Crystal  Space group  System  Functional  Remark  Specific surface energy [J m-2]
Ag2BeSnTe4  I-42m  (211) surface  r2SCAN+rVV10  -  0.41
Hf2Ge(111) slab  I4/mcm, #140  -  r2SCAN meta-GGA  -  2.17
Na2Zn2S3(010) slab  C2/c, #15  -  r2SCAN+rVV10  -  0.48
Ba3ZrTi2O9  P63/mmc  (10-10) surface  r2SCAN meta-GGA  -  1.28
La2SnTe  I41/amd  (101) surface  r2SCAN meta-GGA  -  0.70
La2BiTe  R-3m  (10-14) surface  r2SCAN+rVV10  -  0.63
Nd2Ga2Te(01-18) slab  R-3m, #166  -  r2SCAN meta-GGA  -  0.95
MgHg4Te5(312) slab  I-4, #82  -  r2SCAN meta-GGA  -  0.19
zinc-blende gallium bismuthide(210) slab  -  -  RPBE  -  0.29
Be2Ge2As3P  C2  (001) surface  r2SCAN meta-GGA  -  0.99
Zr5SiSb3(11-20) slab  P63/mcm, #193  -  r2SCAN+rVV10  -  1.61
PbSnTe2(100) slab  P4/mmm, #123  -  r2SCAN meta-GGA  -  0.27
Mg4TeSe2S  Pmn21  (120) surface  r2SCAN meta-GGA  -  0.46
Zn2Mo3O8(10-10) slab  P63mc, #186  -  r2SCAN+U+rVV10  -  2.20
Cd4TeSe3  Pmm2  (010) surface  r2SCAN+rVV10  -  0.43
HfCuSi(013) slab  Pnma, #62  -  r2SCAN meta-GGA  -  2.07
TlHP2O7  P21/c  (110) surface  r2SCAN+rVV10  -  0.62
zirconium diantimonide(110) slab  Pnnm, #58  -  r2SCAN meta-GGA  -  0.89
HfTiW4(210) slab  F-43m, #216  -  DFT (PBEsol)  -  3.35
BaCa2Ti2O7(100) slab  I4/mmm, #139  -  r2SCAN meta-GGA  -  1.07
Ti2ZnGa(100) slab  P4/mmm, #123  -  r2SCAN meta-GGA  -  1.72
LuY15Mo16O48  Cm  (010) surface  r2SCAN+U  may be polar  1.88
AgPt5Se8  F-43m  (311) surface  r2SCAN meta-GGA  -  0.62
C15 YIr2(311) slab  -  -  DFT (PBEsol)  -  2.24
Ca2MgAsN(001) slab  P21/m, #11  -  r2SCAN meta-GGA  -  0.73
CaZn2Al2(100) slab  I4/mmm, #139  -  r2SCAN meta-GGA  -  1.16
Fe6CoGe(01-18) slab  R-3m, #166  -  r2SCAN meta-GGA  -  2.17
chrysoberyl (beryllium aluminate)  -  (211)-oriented surface  r2SCAN+rVV10  may be polar  2.52
LaNi2SbAs(201) slab  P4/nmm, #129  non-spin-polarized  r2SCAN meta-GGA  -  1.08
InGa31O48(210) slab  P1, #1  -  r2SCAN meta-GGA  -  1.37
Y2BiO2(105) slab  I4/mmm, #139  -  r2SCAN+rVV10  -  1.20
MgBeSn2P4(101) slab  I-4, #82  -  r2SCAN+rVV10  may be polar  1.16